Simulation summary

1. F-decorated O vacancy near the interface of amorphous SiO2 on amorphous InGaZnO4, 6.3 Å into the a-InGaZnO4 from interface 2: HISS (remark: one site in one model; an unsure charge correction; a lower structure may be missing; not checked against measurements) passivation reaction energy referenced to F2 molecules, with the Fermi level at mid-gap of amorphous InGaZnO4 (negative = exothermic) -2.91 eV, passivation reaction energy with HF as source and 1/2 H2 as by-product, EF at mid-gap of amorphous InGaZnO4 (negative if exothermic) 0.14 eV